Within r²SCAN, Zr₁₅Ni₁₆Sn₁₄Sb₂ in I4̄2m (remark: the magnetic order is undecided) is found to have a maximum magnetic moment on an individual atom of 0.06 μB, a saturation magnetization of 0.01 T, a magnitude of the spin polarisation of the Fermi-level density of states of 14 % and a magnetic energy difference ΔE = E_other − E_FM (lowest-energy other order) of 0.0 meV per magnetic atom.

Within r²SCAN, La₃GaN in Imma is found to have a bulk modulus of 69 GPa.

Within r²SCAN, Y₃Nb₆C₈ in P3̄1m is found to have a maximum magnetic moment on an individual atom of 0.11 μB, a saturation magnetization of 0.04 T and a magnitude of the spin polarisation of the Fermi-level density of states of 8 %.

The (100) surface plane of Sc₇O₆N₂ in Fm3̄m was studied in r²SCAN, where its specific surface energy equals 1.25 J/m2.

Within r²SCAN+U, Rh₂Mo₃O₁₂ in Cmmm is found to have a volume per atom of 11.3 Å3/atom.

La4O5Te in I-4 was studied in r²SCAN, where its bulk modulus equals 102 GPa.

CoGa₂Al in Cmmm was studied in r²SCAN, where its bulk modulus equals 108 GPa.

The (111) surface plane of Zn₂SiS₄ in Pnma was studied in r²SCAN+rVV10 (remark: perhaps lowered by a distortion), where its specific surface energy equals 0.46 J/m2.